Computed values

We ran LAK on r2SCAN geometries on a Zn atom (bonded to 4 O; 3.64 Å from the defect) at an O vacancy holding two H (charge +2; as one H on metal and a hydroxyl; the missing O was bonded to 2 Ga and 1 Zn; nearest metals Ga at 1.7 Å, Zn at 2.0 Å, Ga at 2.5 Å, Zn at 2.9 Å and Ga at 3.1 Å) in a-Ga-Zn-O (cation ratio Ga:Zn = 2:1) (remark: such values missed their lab check; a learned potential made the glass; includes a lasting rearrangement of the glass) and found that its quadrupole coupling C_Q of ⁶⁷Zn is -21.1 MHz.

When a Zn atom (bonded to 4 O; 3.69 Å from the defect) at an O vacancy (charge 0; the missing O was bonded to 2 Ga and 1 Zn; nearest metals Ga at 1.5 Å, Ga at 1.5 Å, Zn at 2.1 Å, Zn at 3.0 Å and Zn at 3.4 Å) in a-Ga-Zn-O (cation ratio Ga:Zn = 1:5) is calculated with r²SCAN (remark: such values missed their lab check; a learned potential made the glass), the quadrupole coupling C_Q of ⁶⁷Zn is 26.1 MHz and the field-gradient asymmetry η is 0.76.

We ran r²SCAN on a Zn atom (bonded to 4 O at 1.94 to 2.03 Å) in a-In-Zn-O (cation ratio In:Zn = 1:5) (melt-quench model no. 5, without defects) (remark: such values missed their lab check; a learned potential made the glass) and found that its quadrupole coupling C_Q of ⁶⁷Zn is 10.5 MHz and its field-gradient asymmetry η is 0.37.

We ran HSE06 on r2SCAN geometries on a Zn atom (bonded to 6 O at 2.08 to 2.46 Å) in amorphous 1:3:6 indium-gallium-zinc oxide (melt-quench model no. 6, without defects) (remark: such values missed their lab check; a learned potential made the glass) and found that its quadrupole coupling C_Q of ⁶⁷Zn is -14.8 MHz.

We ran LAK on r2SCAN geometries on a Zn atom (bonded to 4 O; 3.23 Å from the defect) at an O vacancy with one H 4.0 Å away (charge -1; as H on metal; the missing O was bonded to 2 Ga and 2 Zn; the metals nearest to the vacant site are Ga at 1.3 Å, Zn at 1.8 Å, Zn at 2.1 Å, Zn at 3.2 Å and Zn at 3.4 Å) in amorphous Ga-Zn oxide (Ga:Zn = 1:1) (remark: such values missed their lab check; a learned potential made the glass; metals trap two of the electrons) and found that its quadrupole coupling C_Q of ⁶⁷Zn is 20.9 MHz.

We ran r²SCAN on a Zn atom (bonded to 4 O; 3.89 Å from the defect) at interstitial H (charge +1; as a hydroxyl; nearest metals Zn at 2.4 Å, Zn at 2.5 Å, Ga at 2.6 Å, Zn at 2.7 Å and Ga at 3.4 Å) in amorphous Ga-Zn oxide (Ga:Zn = 1:2) (remark: such values missed their lab check; a learned potential made the glass; includes a lasting rearrangement of the glass) and found that its quadrupole coupling C_Q of ⁶⁷Zn is -18.2 MHz and its field-gradient asymmetry η is 0.37.